DFT results

pristine Ru(0001), surface Ru atom (bonded to 9 Ru, and to O of the adsorbate; 0.1 Å above the adsorbate-free surface's top heavy atom; one of 3 alike) beside reacted N2O (split into N2 (on Ru) and O (on Ru)), surface concentration Γ = 0.99 nm⁻²
functional: r2SCAN on r2SCAN+rVV10 geometries
remark: other products may be lower
Bader effective charge of ruthenium in the ground state: 0.21 e
Ru Bader charge (core-hole state, incl. hole charge): -0.09 e